Simulation summary

Compound	Space group	Case	experiment	Theory	Remark	Result
hexagonal YBaPI2	P-6m2	pressure: 6 GPa	-	r²SCAN+rVV10	-	volume 37 Å³/atom
tetragonal Sr2LaBiO6	P4/mmm	-	-	MACE-MPA-0 (machine-learned potential)	without LO-TO splitting	top optical phonon 573 cm-1
tetragonal NaAlTe2	I4/mcm	+4.5% uniaxial deformation along [100]	-	PBE	-	hole mass (harmonic mean over directions) 0.757 m_e; energy relative to the unstrained cell -0.173 meV/atom; uniaxial stress, positive in tension 0.018 GPa
orthorhombic TaNb2WC4	Pmm2	(001) plane strained biaxially by +4.5%, remaining dimensions unchanged	-	PBE	-	density of states within about 0.2 eV of the Fermi level 0.720 states/eV per atom
rhombohedral ordered Sn0.25Si0.75	R3m	-	-	GFN1-xTB (tight binding)	-	volume 24 Å³/atom
rock-salt lanthanum monoselenide	Fm-3m	-	-	PBEsol	without LO-TO splitting	top optical phonon 188 cm-1
tetragonal Li4SrSe2Br2	P4/mmm	-	-	r2SCAN	-	volume 26 Å³/atom
Nb2Re2Se7Te	Pm	-	-	SevenNet-0 (machine-learned potential)	doubtful: it includes the strain energy of another functional's geometry	energy of formation -0.5 eV/atom
monoclinic NbWS4	Cm	-	-	rev-vdW-DF2	-	energy of formation -1.1 eV/atom
tetragonal Cs2CdSnBr2Cl4	I4/mmm	-	-	PET-MAD-S 1.6 (machine-learned potential)	-	lowest optical phonon at the zone centre (negative if imaginary) -34.11 cm⁻¹
defect chalcopyrite ZnGa2S4	I-4	-1% biaxial strain in the (001) plane	-	r2SCAN	-	mean electron mass 0.25 m_e
hexagonal SeMoO6	P6/mmm	using the WMoO6 cell parameters	-	PBEsol	-	mean distance to the nearest neighbour 1.907 Å; mean distance from the Se site to its 6 nearest neighbours 1.928 Å
rhombohedral GeBiSbTe4	R3m	-	-	MACE-MPA-0 (machine-learned potential)	-	bulk modulus 39 GPa
hexagonal HoVPd	P-62m	-	-	PBE	-	energy of formation -0.3 eV/atom
monoclinic Y3Sc4InN8	Pm	-	-	PBE	-	lattice constant a 5.780 Å; lattice constant b 3.324 Å; lattice constant c 10.96 Å; density 5.390 g/cm³; mean distance to the nearest neighbour 2.288 Å; β of the conventional cell 99.80 °
iron(III) phosphate-II	-	+2% (001) biaxial strain	-	PBE	-	calculated band gap 0.0 eV
LiNbO3-type nickel titanium oxide	-	-	NiTiO3 (ilmenite, R-3): ordered moment 2.25 μB (for Ni)	r2SCAN	-	largest spin moment on one atom 1.599 μB
orthorhombic VTaGe4	Pmc21	+1% uniaxial deformation along [001]	-	r2SCAN	-	longest distance from Ta to its first shell of neighbours 2.936 Å; mean transverse strain -0.281 %
PtTl4	Im-3m	-	-	PBEsol	-	volume 28 Å³/atom
hexagonal TiSiC2	P63mc	+1% (0001) biaxial strain	-	PBE	-	lowest optical phonon at the zone centre (negative if imaginary) 107.9 cm⁻¹
YGaO3	P3m1	-	-	PBE	-	calculated smallest direct gap 1.158 eV
hexagonal AlMoCo6	P-6m2	-	-	PBEsol	-	net moment 0.6 μB/atom
orthorhombic Al7N2P3As2	Imm2	+1% uniaxial deformation along [001]	-	PBEsol	-	lattice constant a 3.703 Å; lattice constant b 3.705 Å; lattice constant c 35.86 Å; density 3.104 g/cm³; mean distance to the nearest neighbour 2.212 Å; shortest distance from N to its first shell of neighbours 2.021 Å
tetragonal PbSnO2	I-4m2	-	-	SevenNet-l3i5 (machine-learned potential)	doubtful: it includes the strain energy of another functional's geometry	energy of formation -1.2 eV/atom